Simulation summary

When Sb2Te2Se in R3m (temperature: 300, doping: 20) is calculated with r2SCAN meta-GGA, the two-signed Seebeck coefficient S (T = 300 K) is 0 μV/K.